DFT results

Q: What does MS2 give for anatase TiO2 [I41/amd] (at 4.5 GPa)?
A: The calculated VBM–CBM gap is 2.50 eV.
Experimentally, TiO2 (anatase, I41/amd) at ambient pressure has a band gap of 3.2 eV.

Task: estimate the LDA result for wurtzite gallium(III) arsenide ((0001) biaxial strain, ε = +1.5%).
Answer: calculated VBM–CBM gap 0.00 eV
Measurements on unstrained GaAs (phase not stated) find a band gap of 1.4 eV (direct, absorption edge).